DFT results

When a Zn atom (bonded to 4 O; 3.58 Å from the defect) at an O vacancy (charge 0; the missing O was bonded to 1 In and 3 Zn; nearest metals Zn at 1.5 Å, Zn at 1.6 Å, Zn at 1.6 Å, In at 2.4 Å and Zn at 3.6 Å) in amorphous multicomponent oxide with In, Ga and Zn cations in a mole ratio of 1:1:4 is calculated with r²SCAN (remark: not checked against measurements; a learned potential made the glass; with the core hole its sign may differ), the initial-state ΔBE(Zn 1s) vs. the Zn mean in the defect-free film is 0.27 eV and the initial-state chemical shift of the Zn 1s XPS binding energy from the same atom's defect-free value is -0.07 eV.
We ran r²SCAN on a Zn atom (bonded to 4 O; 3.46 Å from the defect) at an O vacancy (charge +2; the missing O was bonded to 4 Zn; nearest metals Zn at 2.1 Å, Zn at 2.4 Å, Zn at 2.5 Å, Zn at 3.1 Å and Zn at 3.2 Å) in amorphous In-Zn-O with In:Zn = 1:5 (remark: not checked against measurements; a learned potential made the glass; includes a lasting rearrangement of the glass; without the cell's charged background, about 0.2 eV higher per unit of positive charge; with the core hole its sign may differ) and found that its initial-state ΔBE(Zn 1s) vs. the Zn mean in the defect-free film is 0.21 eV and its initial-state chemical shift of the Zn 1s XPS binding energy from the same atom's defect-free value is 0.29 eV.
When a Zn atom (bonded to 4 O; 3.39 Å from the defect) at an O vacancy holding one H (charge -1; as H on metal; the missing O was bonded to 2 In and 1 Zn; nearest metals Zn at 1.9 Å, In at 2.1 Å, In at 2.2 Å, Zn at 2.6 Å and Zn at 2.9 Å) in amorphous In-Zn oxide (In:Zn = 1:3) is calculated with r²SCAN (remark: not checked against measurements; a learned potential made the glass; it may ionize in a larger cell; metals trap two of the electrons, and in HSE06 such forms are almost never as stable as charge +1; without the cell's charged background, about 0.2 eV higher per unit of positive charge; with the core hole its sign may differ), the initial-state ΔBE(Zn 1s) vs. the Zn mean in the defect-free film is 0.15 eV and the initial-state chemical shift of the Zn 1s XPS binding energy from the same atom's defect-free value is 0.05 eV.
We ran r²SCAN on a Zn atom (bonded to 4 O; 3.57 Å from the defect) at an O vacancy (charge 0; the missing O was bonded to 3 Ga; nearest metals Ga at 1.4 Å, Ga at 1.6 Å, Ga at 2.0 Å, Zn at 3.4 Å and Ga at 3.5 Å) in amorphous Ga-Zn-O with Ga:Zn = 2:1 (remark: not checked against measurements; a learned potential made the glass; with the core hole its sign may differ) and found that its initial-state ΔBE(Zn 1s) vs. the Zn mean in the defect-free film is 0.41 eV and its initial-state chemical shift of the Zn 1s XPS binding energy from the same atom's defect-free value is 0.02 eV.
We ran r²SCAN on a Zn atom (bonded to 4 O; 3.37 Å from the defect) at interstitial H (charge -1; as H on metal; nearest metals Ga at 1.6 Å, In at 2.1 Å, In at 2.9 Å, Zn at 3.4 Å and Ga at 3.7 Å) in amorphous multicomponent oxide with In, Ga and Zn cations in a mole ratio of 2:1:3 (remark: not checked against measurements; a learned potential made the glass; usually not the lowest form at this charge; includes a lasting rearrangement of the glass; without the cell's charged background, about 0.2 eV higher per unit of positive charge; with the core hole its sign may differ) and found that its initial-state ΔBE(Zn 1s) vs. the Zn mean in the defect-free film is 0.27 eV and its initial-state chemical shift of the Zn 1s XPS binding energy from the same atom's defect-free value is 0.09 eV.
When a Zn atom (neighbours O at 1.94, 1.95 and 1.99 Å; H at 1.80 Å; nearest metal Zn at 2.92 Å; 1.8 Å from the defect) at an O vacancy holding one H (charge -1; as H on metal; the missing O was bonded to 2 In and 2 Zn; nearest metals Zn at 1.8 Å, In at 1.8 Å, Zn at 2.3 Å, In at 2.3 Å and Zn at 3.3 Å) in amorphous In-Zn oxide (In:Zn = 2:1) is calculated with r²SCAN (remark: not checked against measurements; a learned potential made the glass; the structure isn't a minimum in HSE06; it may ionize in a larger cell; metals trap two of the electrons, and in HSE06 such forms are almost never as stable as charge +1; without the cell's charged background, about 0.2 eV higher per unit of positive charge; with the core hole its sign may differ), the initial-state ΔBE(Zn 1s) vs. the Zn mean in the defect-free film is 0.59 eV and the initial-state chemical shift of the Zn 1s XPS binding energy from the same atom's defect-free value is 0.67 eV.
When a Zn atom (neighbours O at 1.98, 2.01 and 2.13 Å; H at 1.66 Å; nearest metal In at 2.72 Å; 1.66 Å from the defect) at an O vacancy with one H 2.5 Å away (charge -1; as H on metal; the missing O was bonded to 1 In and 3 Zn; the metals nearest to the vacant site are In at 1.6 Å, Zn at 1.8 Å, Zn at 1.8 Å, Zn at 2.1 Å and In at 3.4 Å) in amorphous In-Zn-O with In:Zn = 1:2 is calculated with r²SCAN (remark: not checked against measurements; a learned potential made the glass; it may ionize in a larger cell; metals trap two of the electrons, and in HSE06 such forms are almost never as stable as charge +1; without the cell's charged background, about 0.2 eV higher per unit of positive charge; with the core hole its sign may differ), the initial-state ΔBE(Zn 1s) vs. the Zn mean in the defect-free film is 0.76 eV and the initial-state chemical shift of the Zn 1s XPS binding energy from the same atom's defect-free value is 0.63 eV.
We ran r²SCAN on a Zn atom (neighbours O at 1.94 and 2.01 Å; H at 1.61 Å; nearest metal Ga at 2.76 Å; 1.61 Å from the defect) at an O vacancy with one H 2.2 Å away (charge -1; as H on metal; the missing O was bonded to 1 Ga and 2 Zn; the metals nearest to the vacant site are Zn at 1.6 Å, Ga at 1.7 Å, Zn at 1.7 Å, Zn at 2.7 Å and Zn at 3.3 Å) in InGaZnO₄ in the amorphous phase (remark: not checked against measurements; a learned potential made the glass; it may ionize in a larger cell; metals trap two of the electrons, and in HSE06 such forms are almost never as stable as charge +1; without the cell's charged background, about 0.2 eV higher per unit of positive charge; with the core hole its sign may differ) and found that its initial-state ΔBE(Zn 1s) vs. the Zn mean in the defect-free film is 0.76 eV and its initial-state chemical shift of the Zn 1s XPS binding energy from the same atom's defect-free value is -0.06 eV.
We ran r²SCAN on a Zn atom (bonded to 4 O; 2.81 Å from the defect) at interstitial H (charge +1; as a hydroxyl; nearest metals Zn at 2.4 Å, Zn at 2.5 Å, Zn at 2.6 Å, Zn at 2.8 Å and Zn at 2.8 Å) in amorphous Ga-Zn-O with Ga:Zn = 1:5 (remark: not checked against measurements; a learned potential made the glass; without the cell's charged background, about 0.2 eV higher per unit of positive charge; with the core hole its sign may differ) and found that its initial-state ΔBE(Zn 1s) vs. the Zn mean in the defect-free film is 0.17 eV and its initial-state chemical shift of the Zn 1s XPS binding energy from the same atom's defect-free value is 0.13 eV.
When a Zn atom (with a share of the trapped electrons; neighbours O at 1.91, 2.01 and 2.17 Å; nearest metal Ga at 2.39 Å; 1.48 Å from the defect) at an O vacancy with one H 3.5 Å away (charge -1; as H on metal; the missing O was bonded to 1 Ga and 3 Zn; the metals nearest to the vacant site are Zn at 1.5 Å, Ga at 1.7 Å, Zn at 2.0 Å, In at 3.3 Å and Ga at 3.5 Å) in amorphous In-Ga-Zn oxide (In:Ga:Zn = 3:2:1) is calculated with r²SCAN (remark: not checked against measurements; a learned potential made the glass; metals trap two of the electrons, and in HSE06 such forms are almost never as stable as charge +1; without the cell's charged background, about 0.2 eV higher per unit of positive charge; with the core hole its sign may differ), the initial-state ΔBE(Zn 1s) vs. the Zn mean in the defect-free film is 0.86 eV and the initial-state chemical shift of the Zn 1s XPS binding energy from the same atom's defect-free value is 1.16 eV.
We ran r²SCAN on a Zn atom (bonded to 4 O; 2.50 Å from the defect) at interstitial H (charge -1; as a hydroxyl; nearest metals Zn at 2.4 Å, Zn at 2.5 Å, Ga at 2.6 Å, Ga at 2.8 Å and Zn at 3.0 Å) in amorphous Ga-Zn-O with Ga:Zn = 1:1 (remark: not checked against measurements; a learned potential made the glass; metals trap two of the electrons; includes a lasting rearrangement of the glass; without the cell's charged background, about 0.2 eV higher per unit of positive charge; with the core hole its sign may differ) and found that its initial-state ΔBE(Zn 1s) vs. the Zn mean in the defect-free film is -0.03 eV and its initial-state chemical shift of the Zn 1s XPS binding energy from the same atom's defect-free value is -0.21 eV.
When a Zn atom (with a share of the trapped electrons; neighbours O at 1.90, 1.99 and 2.07 Å; nearest metal Ga at 2.38 Å; 4.61 Å from the defect) at an O vacancy holding one H (charge -1; as H on metal; the missing O was bonded to 2 Ga and 1 Zn; nearest metals Ga at 1.7 Å, Zn at 1.9 Å, Ga at 2.5 Å, Zn at 3.2 Å and Ga at 3.3 Å) in amorphous multicomponent oxide with In, Ga and Zn cations in a mole ratio of 1:3:6 is calculated with r²SCAN (remark: not checked against measurements; a learned potential made the glass; it may ionize in a larger cell; metals trap two of the electrons, and in HSE06 such forms are almost never as stable as charge +1; without the cell's charged background, about 0.2 eV higher per unit of positive charge; with the core hole its sign may differ), the initial-state ΔBE(Zn 1s) vs. the Zn mean in the defect-free film is 0.14 eV and the initial-state chemical shift of the Zn 1s XPS binding energy from the same atom's defect-free value is 0.42 eV.
When a Zn atom (bonded to 4 O; 3.74 Å from the defect) at interstitial H (charge +1; as a hydroxyl; nearest metals Ga at 2.6 Å, Ga at 2.6 Å, In at 2.7 Å, Zn at 2.8 Å and Ga at 2.8 Å) in amorphous multicomponent oxide with In, Ga and Zn cations in a mole ratio of 2:3:1 is calculated with r²SCAN (remark: not checked against measurements; a learned potential made the glass; includes a lasting rearrangement of the glass; without the cell's charged background, about 0.2 eV higher per unit of positive charge; with the core hole its sign may differ), the initial-state ΔBE(Zn 1s) vs. the Zn mean in the defect-free film is 0.13 eV and the initial-state chemical shift of the Zn 1s XPS binding energy from the same atom's defect-free value is -0.08 eV.
When a Zn atom (bonded to 4 O; 3.61 Å from the defect) at an O vacancy (charge +2; the missing O was bonded to 3 In and 1 Zn; nearest metals Zn at 2.0 Å, In at 2.2 Å, In at 2.6 Å, Zn at 2.8 Å and In at 3.2 Å) in amorphous In-Ga-Zn oxide (In:Ga:Zn = 2:1:2) is calculated with r²SCAN (remark: not checked against measurements; a learned potential made the glass; without the cell's charged background, about 0.2 eV higher per unit of positive charge; with the core hole its sign may differ), the initial-state ΔBE(Zn 1s) vs. the Zn mean in the defect-free film is -0.58 eV and the initial-state chemical shift of the Zn 1s XPS binding energy from the same atom's defect-free value is -0.18 eV.
We ran r²SCAN on a Zn atom (bonded to 4 O; 3.50 Å from the defect) at interstitial H (charge +1; as a hydroxyl; nearest metals Ga at 2.3 Å, Ga at 2.4 Å, Ga at 2.7 Å, Ga at 3.0 Å and Ga at 3.0 Å) in amorphous multicomponent oxide with In, Ga and Zn cations in a mole ratio of 1:4:1 (remark: not checked against measurements; a learned potential made the glass; without the cell's charged background, about 0.2 eV higher per unit of positive charge; with the core hole its sign may differ) and found that its initial-state ΔBE(Zn 1s) vs. the Zn mean in the defect-free film is 0.38 eV and its initial-state chemical shift of the Zn 1s XPS binding energy from the same atom's defect-free value is 0.05 eV.
We ran r²SCAN on a Zn atom (with a share of the trapped electrons; neighbours O at 1.94 and 1.94 Å; nearest metal Ga at 2.47 Å; 1.29 Å from the defect) at an O vacancy (charge 0; the missing O was bonded to 1 Ga and 2 Zn; nearest metals Zn at 1.3 Å, Ga at 1.6 Å, Zn at 2.2 Å, Zn at 3.4 Å and Ga at 3.4 Å) in amorphous Ga-Zn-O with Ga:Zn = 1:2 (remark: not checked against measurements; a learned potential made the glass; with the core hole its sign may differ) and found that its initial-state ΔBE(Zn 1s) vs. the Zn mean in the defect-free film is 0.69 eV and its initial-state chemical shift of the Zn 1s XPS binding energy from the same atom's defect-free value is 1.22 eV.
We ran r²SCAN on a Zn atom (bonded to 4 O; 3.50 Å from the defect) at interstitial H (charge -1; as H on metal; nearest metals In at 1.8 Å, Zn at 2.6 Å, In at 3.1 Å, Zn at 3.1 Å and Zn at 3.1 Å) in amorphous In-Zn-O with In:Zn = 1:1 (remark: not checked against measurements; a learned potential made the glass; usually not the lowest form at this charge; without the cell's charged background, about 0.2 eV higher per unit of positive charge; with the core hole its sign may differ) and found that its initial-state ΔBE(Zn 1s) vs. the Zn mean in the defect-free film is 0.28 eV and its initial-state chemical shift of the Zn 1s XPS binding energy from the same atom's defect-free value is -0.05 eV.
When a Zn atom (bonded to 4 O; 3.07 Å from the defect) at interstitial H (charge +1; as a hydroxyl; nearest metals Zn at 2.4 Å, Zn at 2.6 Å, Zn at 2.8 Å, Ga at 2.9 Å and In at 3.0 Å) in amorphous multicomponent oxide with In, Ga and Zn cations in a mole ratio of 1:1:2 is calculated with r²SCAN (remark: not checked against measurements; a learned potential made the glass; includes a lasting rearrangement of the glass; without the cell's charged background, about 0.2 eV higher per unit of positive charge; with the core hole its sign may differ), the initial-state ΔBE(Zn 1s) vs. the Zn mean in the defect-free film is -0.27 eV and the initial-state chemical shift of the Zn 1s XPS binding energy from the same atom's defect-free value is -0.39 eV.